C4Cl3CoO4Ge (space group R3), keeping the C4Cl3CoO4Si lattice | r2SCAN+D3(BJ) | Voigt–Reuss–Hill shear modulus 4.43 GPa | Young's modulus (Voigt–Reuss–Hill average) 11.65 GPa | elastic stiffness constant C11 17.12 GPa | elastic stiffness constant C12 9.51 GPa | elastic stiffness constant C13 3.04 GPa
ordered Ca0.5Ba0.5InCl3 (space group R3) | PET-OMAD-S (machine-learned potential) | Voigt–Reuss–Hill shear modulus 5.02 GPa | Young's modulus (Voigt–Reuss–Hill average) 13.84 GPa | elastic stiffness constant C11 30.16 GPa | elastic stiffness constant C12 23.34 GPa | elastic stiffness constant C13 14.99 GPa | elastic stiffness constant C33 17.85 GPa
ordered AgIn0.5Al0.5S0.5Se1.5 (space group P1) | PET-OMAD-S (machine-learned potential) | Voigt–Reuss–Hill shear modulus 15.57 GPa | Young's modulus (Voigt–Reuss–Hill average) 42.55 GPa | ν (Hill average) 0.367 | v_L (polycrystal) 3.749 km/s | polycrystalline transverse sound velocity 1.719 km/s | Debye temperature from elastic constants 198.1 K
Pd8Zn2Bi (space group C2/m) | PET-OMat-S (machine-learned potential) | Voigt–Reuss–Hill shear modulus 35.48 GPa | Young's modulus (Voigt–Reuss–Hill average) 97.82 GPa | ν (Hill average) 0.379 | v_L (polycrystal) 4.016 km/s | polycrystalline transverse sound velocity 1.774 km/s | Debye temperature from elastic constants 236.8 K
Li4FeP2 (space group Immm) | MACE-MPA-0 (machine-learned potential) | Voigt–Reuss–Hill shear modulus 9.46 GPa | Young's modulus (Voigt–Reuss–Hill average) 23.64 GPa | ν (Hill average) 0.249 | v_L (polycrystal) 4.150 km/s | polycrystalline transverse sound velocity 2.399 km/s | Debye temperature from elastic constants 287.4 K
Al4BP5 (space group I-4m2) | GFN1-xTB (tight binding) | Voigt–Reuss–Hill shear modulus 41.42 GPa | Young's modulus (Voigt–Reuss–Hill average) 106.3 GPa | elastic stiffness constant C11 143.2 GPa | elastic stiffness constant C12 37.67 GPa | elastic stiffness constant C13 61.22 GPa | elastic stiffness constant C33 130.0 GPa
MgZnHg4S2Se4 (space group Cm) | PET-OMat-S (machine-learned potential) | Voigt–Reuss–Hill shear modulus 16.06 GPa | Young's modulus (Voigt–Reuss–Hill average) 43.24 GPa | ν (Hill average) 0.346 | v_L (polycrystal) 3.263 km/s | polycrystalline transverse sound velocity 1.582 km/s | Debye temperature from elastic constants 175.5 K
ordered W0.25Mo0.75 (space group Fm-3m), pressurized to 5 GPa | r2SCAN | Voigt–Reuss–Hill shear modulus 146.3 GPa | Young's modulus (Voigt–Reuss–Hill average) 378.5 GPa | elastic stiffness constant C11 544.8 GPa | elastic stiffness constant C12 186.1 GPa | elastic stiffness constant C44 127.6 GPa | ν (Hill average) 0.294
TiPtSi (space group P-62m) | PET-OMat-S (machine-learned potential) | Voigt–Reuss–Hill shear modulus 77.87 GPa | Young's modulus (Voigt–Reuss–Hill average) 204.7 GPa | relative total energy (Pnma phase taken as zero) 51.55 meV/atom | ν (Hill average) 0.314 | v_L (polycrystal) 5.368 km/s | polycrystalline transverse sound velocity 2.795 km/s
CaMgHg2Al2 (space group P-3m1) | SevenNet-0 (machine-learned potential) | Voigt–Reuss–Hill shear modulus 16.22 GPa | Young's modulus (Voigt–Reuss–Hill average) 43.60 GPa | elastic stiffness constant C11 91.21 GPa | elastic stiffness constant C12 55.95 GPa | elastic stiffness constant C13 32.61 GPa | elastic stiffness constant C33 43.55 GPa
Rb5RhTeO2 (space group P4/mmm), on the lattice of Rb5RhSeO2 | PBEsol | Voigt–Reuss–Hill shear modulus 11.32 GPa | Young's modulus (Voigt–Reuss–Hill average) 29.72 GPa | elastic stiffness constant C11 46.35 GPa | elastic stiffness constant C12 10.77 GPa | elastic stiffness constant C13 16.10 GPa | elastic stiffness constant C33 63.46 GPa
Ni4Ag3 (space group I4/mmm) | PET-OMat-S (machine-learned potential) | Voigt–Reuss–Hill shear modulus 43.72 GPa | Young's modulus (Voigt–Reuss–Hill average) 118.2 GPa | elastic stiffness constant C11 194.8 GPa | elastic stiffness constant C12 86.79 GPa | elastic stiffness constant C13 122.7 GPa | elastic stiffness constant C33 148.6 GPa